DFT results

At the r2SCAN on r2SCAN+rVV10 geometries level, a surface Ir atom (bonded to 9 Ir, and to Si of the adsorbate; 0.1 Å above the adsorbate-free surface's top heavy atom) beside reacted trisilylamine (split into H3NSi3 (on Ir) and 6 × H (on Ir)) on clean (111) surface of iridium (coverage 0.98 per nm²) (remark: other products may be lower) shows a Bader charge of Ir (ground state) of -0.50 e and a Bader charge of Ir (with the core hole, counting its charge) of -0.61 e. According to PBE0-D3(BJ)//ωB97X-D3(BJ), the gas-phase dissociation Mo(EtCp)(CO)2 → Mo(EtCp)(CO) + CO (remark: not checked against measurements) has a bond dissociation energy at 0 K of 2.21 eV. According to CCSD(T) with measured sublimation enthalpies and rev-vdW-DF2's formation energy of the solid, the reaction [RuCl2(CO)3]2(g) + 5/2 Si2H6(g) → Ru2Si3(s) + 2 SiCl2(g) + 6 CO(g) + 15/2 H2(g) has a reaction enthalpy at 298 K of -0.14 eV. According to RPBE, a single Si adatom on Ta(110) (remark: not checked against measurements) has an adsorption energy from the free atom (negative if bound) of -5.072 eV.